Simulation summary

InAsSb (6.25% Sb)/In$_{0.125}$Al$_{0.875}$As$_{0.5}$Sb$_{0.5}$ heterojunction, pseudomorphic on GaSb(001); HSE06 + spin-orbit coupling; electron barrier from the first layer into the second 1.17 eV; hole barrier from the first layer into the second 0.0186 eV; theoretical first layer's gap 0.208 eV; theoretical second layer's gap 1.39 eV
AgNbO$_{3}$/NaTa$_{0.25}$Sb$_{0.75}$O$_{3}$ heterojunction, pseudomorphic on GdScO$_{3}$(001); a dielectric-dependent hybrid + spin-orbit coupling (remark: this method failed a lab check: barrier for electrons); electron barrier from the first layer into the second 0.338 eV
AgTaO$_{3}$/CaSnO$_{3}$ heterojunction, pseudomorphic on SrZr$_{0.25}$Ti$_{0.75}$O$_{3}$(001); a dielectric-dependent hybrid + spin-orbit coupling (remark: this method failed a lab check: barrier for electrons); electron barrier from the first layer into the second 0.363 eV
Si0.53125Ge0.40625Sn0.0625/Si on Si(001); HSE06 + spin-orbit coupling; electron barrier from the first layer into the second -0.127 eV; hole barrier from the first layer into the second 0.631 eV; theoretical first layer's gap 0.619 eV; theoretical second layer's gap 1.12 eV
GaPSb (81.25% Sb)/InAlP (25% In) heterojunction, pseudomorphic on In$_{0.27}$Ga$_{0.73}$As(001); HSE06 + spin-orbit coupling; electron barrier from the first layer into the second -0.404 eV; hole barrier from the first layer into the second 1.45 eV; theoretical first layer's gap 0.777 eV; theoretical second layer's gap 1.82 eV
In0.3125Ga0.6875As0.75P0.25/In0.5Al0.5P on GaAs(001); HSE06 + spin-orbit coupling; electron barrier from the first layer into the second 0.298 eV; hole barrier from the first layer into the second 0.740 eV; theoretical first layer's gap 1.16 eV; theoretical second layer's gap 2.20 eV
InGaAs (87.5% In)/AlSb heterojunction, pseudomorphic on In$_{0.75}$Al$_{0.25}$As(001); HSE06 + spin-orbit coupling; electron barrier from the first layer into the second 1.20 eV; hole barrier from the first layer into the second -0.306 eV; theoretical first layer's gap 0.353 eV; theoretical second layer's gap 1.24 eV
GaAsSb (50% Sb)/In$_{0.0625}$Al$_{0.875}$Ga$_{0.0625}$As heterojunction, pseudomorphic on In$_{0.09}$Ga$_{0.91}$As(001); HSE06 + spin-orbit coupling; electron barrier from the first layer into the second -0.0171 eV; hole barrier from the first layer into the second 1.13 eV; theoretical first layer's gap 0.856 eV; theoretical second layer's gap 1.97 eV
GeSn (6.25% Sn)/SiGe (25% Ge) heterojunction, pseudomorphic on Si$_{0.75}$Ge$_{0.25}$(001); HSE06 + spin-orbit coupling; electron barrier from the first layer into the second -0.305 eV; hole barrier from the first layer into the second 0.925 eV; theoretical first layer's gap 0.401 eV; theoretical second layer's gap 1.02 eV
In0.375Ga0.625As0.8125Sb0.1875/Al0.5Ga0.5As0.5625Sb0.4375 on InP(001); HSE06 + spin-orbit coupling; electron barrier from the first layer into the second 0.796 eV; hole barrier from the first layer into the second 0.0668 eV; theoretical first layer's gap 0.505 eV; theoretical second layer's gap 1.37 eV
GaAs0.6875Sb0.3125/AlAs0.375Sb0.625 on AlAs0.75Sb0.25(001); HSE06 + spin-orbit coupling; electron barrier from the first layer into the second 0.311 eV; hole barrier from the first layer into the second 0.118 eV; theoretical first layer's gap 0.821 eV; theoretical second layer's gap 1.25 eV
In$_{0.6875}$Ga$_{0.3125}$As$_{0.75}$P$_{0.25}$/InAlAs (50% In) heterojunction, pseudomorphic on InP(001); HSE06 + spin-orbit coupling; electron barrier from the first layer into the second 0.507 eV; hole barrier from the first layer into the second 0.200 eV; theoretical first layer's gap 0.723 eV; theoretical second layer's gap 1.43 eV
InGaAs (75% In)/AlAsSb (50% Sb) heterojunction, pseudomorphic on AlAs$_{0.25}$Sb$_{0.75}$(001); HSE06 + spin-orbit coupling; electron barrier from the first layer into the second 1.05 eV; hole barrier from the first layer into the second 0.0500 eV; theoretical first layer's gap 0.319 eV; theoretical second layer's gap 1.42 eV
In0.3125Ga0.6875Sb/In0.25Al0.375Ga0.375Sb on In0.125Al0.875Sb(001); HSE06 + spin-orbit coupling; electron barrier from the first layer into the second 0.401 eV; hole barrier from the first layer into the second 0.177 eV; theoretical first layer's gap 0.299 eV; theoretical second layer's gap 0.878 eV
InGaAs (43.75% In)/In$_{0.25}$Ga$_{0.75}$As$_{0.75}$Sb$_{0.25}$ heterojunction, pseudomorphic on In$_{0.5}$Al$_{0.5}$As(001); HSE06 + spin-orbit coupling; electron barrier from the first layer into the second 0.160 eV; hole barrier from the first layer into the second -0.255 eV; theoretical first layer's gap 0.645 eV; theoretical second layer's gap 0.550 eV
InGaAs (68.75% In)/Al$_{0.5}$Ga$_{0.5}$As$_{0.4375}$Sb$_{0.5625}$ heterojunction, pseudomorphic on In$_{0.25}$Ga$_{0.75}$As(001); HSE06 + spin-orbit coupling; electron barrier from the first layer into the second 0.959 eV; hole barrier from the first layer into the second -0.233 eV; theoretical first layer's gap 0.505 eV; theoretical second layer's gap 1.23 eV
PbTiO$_{3}$/NaSbO$_{3}$ heterojunction, pseudomorphic on LaGaO$_{3}$(001); a dielectric-dependent hybrid + spin-orbit coupling (remark: this method failed a lab check: barrier for electrons); electron barrier from the first layer into the second -0.968 eV
AlAs/In$_{0.125}$Ga$_{0.875}$As$_{0.3125}$Sb$_{0.6875}$ heterojunction, pseudomorphic on In$_{0.375}$Al$_{0.625}$As(001); HSE06 + spin-orbit coupling; electron barrier from the first layer into the second -0.0251 eV; hole barrier from the first layer into the second -1.23 eV; theoretical first layer's gap 1.74 eV; theoretical second layer's gap 0.486 eV
ZnS0.3125Te0.6875/Zn0.9375Mg0.0625Se on GaAs(001); HSE06 + spin-orbit coupling; electron barrier from the first layer into the second -0.282 eV; hole barrier from the first layer into the second 0.968 eV; theoretical first layer's gap 1.68 eV; theoretical second layer's gap 2.37 eV
InAs/AlAsSb (56.25% Sb) heterojunction, pseudomorphic on InAs(001); HSE06 + spin-orbit coupling; electron barrier from the first layer into the second 1.08 eV; hole barrier from the first layer into the second -0.0479 eV; theoretical first layer's gap 0.300 eV; theoretical second layer's gap 1.34 eV
In0.4375Ga0.5625As/In0.125Ga0.875As0.5Sb0.5 on In0.5Al0.5As(001); HSE06 + spin-orbit coupling; electron barrier from the first layer into the second 0.424 eV; hole barrier from the first layer into the second -0.413 eV; theoretical first layer's gap 0.645 eV; theoretical second layer's gap 0.655 eV
In0.5625Al0.0625Ga0.375As/In0.0625Al0.9375As on InP(001); HSE06 + spin-orbit coupling; electron barrier from the first layer into the second 0.643 eV; hole barrier from the first layer into the second 0.325 eV; theoretical first layer's gap 0.691 eV; theoretical second layer's gap 1.66 eV
InGaAs (56.25% In)/InAlAs (25% In) heterojunction, pseudomorphic on InP(001); HSE06 + spin-orbit coupling; electron barrier from the first layer into the second 0.817 eV; hole barrier from the first layer into the second 0.335 eV; theoretical first layer's gap 0.601 eV; theoretical second layer's gap 1.75 eV
HgCdTe (68.75% Hg)/ZnCdTe (25% Zn) heterojunction, pseudomorphic on CdTe(001); HSE06 + spin-orbit coupling; electron barrier from the first layer into the second 0.889 eV; hole barrier from the first layer into the second 0.293 eV; theoretical first layer's gap 0.105 eV; theoretical second layer's gap 1.29 eV